First-principles data

Within PBEsol+D3(BJ), Si on the Al site in AlGa2AsSb2 (space group Imm2) (1 of 5 replaced) (remark: doubtful: it includes the strain energy of another functional's geometry) is found to have a ΔE_sub of 1.41 eV.